First-principles data

At the r²SCAN level, the β polymorph of Ga2O3 (C2/m) with 6.3×10²⁰ molybdenum atoms per cm³ in place of 1.67% of its gallium atoms (periodic supercell, dopant charge state q = 0, site next to 6 O, undoped r2SCAN cell parameters, SOC not included) (remark: not checked against measurements) shows a calculated mean energy of the second-lowest majority-spin Mo d level in the gap (above the valence band edge) of 2.64 eV, a calculated bottom of the second-lowest majority-spin Mo d level in the gap (above the valence band edge) of 2.60 eV, a calculated top of the second-lowest majority-spin Mo d level in the gap (above the valence band edge) of 2.68 eV, a filling of the second-lowest majority-spin Mo d level in the gap of 100 % and a share on Mo of the second-lowest majority-spin Mo d level in the gap of 79 %.

According to HSE06 on r2SCAN geometries, β-Ga2O3 (C2/m) with substitutional Mo_Ga at a concentration of 1.6×10²¹ cm⁻³ (4.17% of Ga sites) (periodic supercell, dopant charge state q = 0, site next to 6 O, undoped r2SCAN cell parameters, SOC not included) (remark: not checked against measurements) has a calculated mean energy of the second-lowest majority-spin Mo d level in the gap (above the valence band edge) of 2.71 eV, a calculated bottom of the second-lowest majority-spin Mo d level in the gap (above the valence band edge) of 2.67 eV, a calculated top of the second-lowest majority-spin Mo d level in the gap (above the valence band edge) of 2.75 eV, a filling of the second-lowest majority-spin Mo d level in the gap of 100 % and a share on Mo of the second-lowest majority-spin Mo d level in the gap of 78 %.